With HSE06 hybrid DFT, we obtain for the (110) Hf5In3 surface in P4/mmm, #123 (6.5 Å slab) a work function of 3.96 eV.